Compound; Symmetry; Functional; Average volume per atom [Å^3/atom]
C12H16N2O5; P-1; r2SCAN+rVV10; 8.5